compound & space group & functional & heat of fusion per mass [kJ/kg] \\
\hline
KMgCl$_{3}$ & Pnma & PET-MAD corrected by r²SCAN+rVV10 & 280 \\